Simulation summary

Formula; Symmetry; Case; measured; Theory; Ionization potential [eV]
Ti3Al3La5O18 (011) surface; #2; -; -; r²SCAN; 6.3
LuAP (121) surface; #62; -; -; r²SCAN; 6.6
SnP2N4 (100) surface; #35; -; -; r2SCAN+rVV10; 5.8
Zn4Li6Si3O13 (11-20) surface; #173; -; -; r²SCAN; 5.5
AgLa15O24 (111) surface; #87; -; -; r²SCAN; 5.0
K2HgO2; I4/mmm; (110) surface; -; r2SCAN+D4; 4.3
Zn3GeAs2S2 (114) surface; #115; -; -; r²SCAN; 5.5
NaBaB6Se; C2221; (100) surface; -; r²SCAN; 2.8
TaLa3S7 (10-10) surface; #173; -; -; r²SCAN; 5.9
AlTeI (010) surface; #62; -; -; r²SCAN; 6.2
WLi4O5 (111) surface; #15; -; -; r²SCAN; 5.7
GeSi7 (100) surface; #121; -; -; r2SCAN+rVV10; 5.2
Be4Te3Se (102) surface; #121; -; -; r2SCAN+rVV10; 5.7
tin(IV) sulfide (111) surface; #227; -; SnS2 (P-3m1): ionisation energy 6.44 eV (single crystal, 300 K, slight surface contamination, possible band bending, XPS); r2SCAN+rVV10; 6.0
GdBa2O3F (001) surface; #129; -; -; r²SCAN; 3.9
PtSbAs (001) surface; #61; -; -; r2SCAN+rVV10; 5.2
lanthanum bismuthide (001) surface; #139; -; -; optB86b-vdW; 3.9
AlCa3LiAs2Se2 (10-2) surface; #10; -; -; r2SCAN+rVV10; 3.8
GaMg2AgS4 (102) surface; #121; -; -; r²SCAN; 5.9
Cs2CrO4; Pnma; (001) surface, no spin; -; r²SCAN; 5.4
Cu5Bi5Pb4BaO10Se5 (001) surface; #85; -; -; r2SCAN+rVV10; 2.0
BiSr4LiTe3 (001) surface; #59; -; -; r²SCAN; 4.3
ZnBeSe2; Pmn21; (100) surface; -; r²SCAN; 6.2
BiCsTe2 (110) surface; #15; -; -; r2SCAN+rVV10; 3.9
TlNi2GeO7As (0001) surface; #147; -; -; r2SCAN+U+rVV10; 5.5
Cd3TeSeS (11-20) surface; #156; -; -; r2SCAN+rVV10; 5.7
GdFeO3-type TiYO3 (010) surface; -; -; -; r²SCAN; 3.2
Ta2MgN4 (001) surface; #63; -; -; r²SCAN; 5.4
TlNaCs2F6 (110) surface; #225; -; -; r2SCAN+rVV10; 7.8
lead(II,IV) oxide (110) surface; #55; -; -; r²SCAN; 5.5
TiC2N4 (010) surface; #60; -; -; r2SCAN+rVV10; 6.9
Ge12Sb (001) surface; #12; -; -; r2SCAN+rVV10; 4.7